Computed values

1. Ru (0001), bare, reaction HfCl4 → HfCl3* + Cl* at a full inhibitor layer of HCOOH (bound by HCOOH → CHO2* + ½ H2; 7.6 per nm²), less one molecule per cell,, cell footprint 1.57 nm², gas pressure set to 10 Pa: transition-state theory on optB88-vdW//r2SCAN+rVV10 (remark: not checked against measurements; a lower path may exist; from a constrained structure, not a true saddle; the inhibitors move aside, over an unknown barrier; the product can fall back, so it assumes a further step that takes 1 s; the top may be a constrained point on the way into the layer; with estimated vibrations) log10 of the net rate per site in s⁻¹ at 150 °C, ignoring competing reactions -14.3, log10 of the net rate per site in s⁻¹ at 250 °C, ignoring competing reactions -11.6, log10 of the net rate per site in s⁻¹ at 350 °C, ignoring competing reactions -9.8
2. ZrAl₃ [I4/mmm, no. 139], (112)-oriented surface, outer planes as cut: AlZr/Al2/AlZr/Al2 at depths of 0.0/0.7/1.3/2.0 Å, axes: 4.0 × 4.0 × 17.3 Å: RPBE//rev-vdW-DF2 (remark: not checked against measurements) specific surface energy (at mid-range chemical potentials) 1.56 J/m²